Simulation summary

Sr2Cu(PO4)2 (C2/m) was studied in r²SCAN, where its mean atomic volume equals 14.2 Å³ per atom.